Within optB88-vdW, a neutral N interstitial in La2PtGa (space group P21/m) (32-atom cell, from the pure elements) (remark: doubtful: it includes the strain energy of another functional's geometry) is found to have an E_f of -1.61 eV.